Calculated properties

With PBE, we obtain for Al2PAs in R3m (-3% biaxial strain in the (0001) plane, other dimensions held) an average electron effective mass of 0.32 m₀.